MoIr2Al in P4/mmm | DFT (LDA) (remark: doubtful: it includes the strain energy of another functional's geometry) | energy of formation: -0.64 eV per atom
tetragonal WFe2Ni in I-4m2 | optB86b-vdW (remark: doubtful: it includes the strain energy of another functional's geometry) | energy of formation: 0.00 eV per atom
tetragonal MgLa2N2 in I4/mmm | PET-OMat-S (machine-learned potential) | energy of formation: -1.06 eV per atom
orthorhombic Sc2MnRh3 in Cmmm | DFT-r2SCAN | energy of formation: -0.91 eV per atom
orthorhombic SrCaCo4B4 in F222 | DFT-PBEsol | energy of formation: -0.33 eV per atom
rhombohedral Ir4Sb4TeS3 in R3 | DFT-PBEsol | energy of formation: -0.47 eV per atom
monoclinic Ag8Ga3 in C2/m | DFT-PBEsol | energy of formation: -0.04 eV per atom
WRh4Pt4 in I4/mmm | rMS-RPBEl (remark: doubtful: it includes the strain energy of another functional's geometry) | energy of formation: -0.22 eV per atom
Mn2TiS4 in C2/m | SevenNet-l3i5 (machine-learned potential) | energy of formation: -0.87 eV per atom
monoclinic CsC2N5 in C2/c | DFT (LDA) (remark: doubtful: it includes the strain energy of another functional's geometry) | energy of formation: -0.23 eV per atom
TaSn2S4Se2 in Cm, sheet, 1 layer | MS-PBEl (remark: doubtful: it includes the strain energy of another functional's geometry) | energy of formation: -0.47 eV per atom
hexagonal Zr6CuGaGe in P-6 | DFT-PBEsol | energy of formation: -0.44 eV per atom
monoclinic TaSn3S6Se2 in Pm, 2D form, 1-layer slab | r2SCAN-L (remark: doubtful: it includes the strain energy of another functional's geometry) | energy of formation: -0.59 eV per atom
hexagonal Fr2RbSb in P63/mmc | r2SCAN+D3(BJ) | energy of formation: -0.50 eV per atom
Au5Ag6In3 in P3m1 | DFT-r2SCAN | energy of formation: 0.01 eV per atom
Hf2Se3 in R-3 | PET-OMat-S (machine-learned potential) | energy of formation: -1.25 eV per atom
VTeI in P21/m | rSCAN (remark: doubtful: it includes the strain energy of another functional's geometry) | energy of formation: -0.71 eV per atom
hexagonal La3AuAl3Si2 in P-62m | r2SCAN+SOC (remark: doubtful: it includes the strain energy of another functional's geometry) | energy of formation: -0.68 eV per atom
Pd4AlGaS6 in P1 | r2SCAN-L (remark: doubtful: it includes the strain energy of another functional's geometry) | energy of formation: -0.57 eV per atom
orthorhombic Al3SbAs2 in Cmcm | DFT-PBEsol | energy of formation: -0.16 eV per atom
Ni2BiS in Pmma | vdW-DF2 (remark: doubtful: it includes the strain energy of another functional's geometry) | energy of formation: -0.10 eV per atom
Ba3Mg2As4 in C2/m | vdW-DF3-opt2 (remark: doubtful: it includes the strain energy of another functional's geometry) | energy of formation: -1.04 eV per atom
monoclinic Nb2TeSeS2 in Pm | rev-vdW-DF2 (remark: doubtful: it includes the strain energy of another functional's geometry) | energy of formation: -0.95 eV per atom
monoclinic Nb2Sn3S10 in C2/m, 2D form, 1-layer slab | vdW-DF-cx (remark: doubtful: it includes the strain energy of another functional's geometry) | energy of formation: -0.66 eV per atom
tetragonal In4GaAs4N in I4/m | DFT (LDA) (remark: doubtful: it includes the strain energy of another functional's geometry) | energy of formation: 0.00 eV per atom
Ta3NbV in C2/m | WC (remark: doubtful: it includes the strain energy of another functional's geometry) | energy of formation: 0.04 eV per atom
tetragonal CoNi2Ga3 in P4/mmm | DFT-HSE06 (remark: doubtful: it includes the strain energy of another functional's geometry) | energy of formation: -0.31 eV per atom
rhombohedral Sb2STe2 in R-3m | PET-OMat-S (machine-learned potential) (remark: doubtful: it includes the strain energy of another functional's geometry) | energy of formation: -0.15 eV per atom
tetragonal Y5Te in P4/mmm | DFT-r2SCAN | energy of formation: -0.42 eV per atom
monoclinic NaLi2Ca6N3Se3 in C2/m | DFT-PBEsol (remark: doubtful: it relaxed to a cell whose proportions differ from the given one's by over 8%) | energy of formation: -1.22 eV per atom
hexagonal MoRuGe in P-6m2 | r2SCAN+D3(BJ)+SOC (remark: doubtful: it includes the strain energy of another functional's geometry) | energy of formation: -0.15 eV per atom
orthorhombic Sc5As4Se in Immm | DFT-PBEsol | energy of formation: -1.51 eV per atom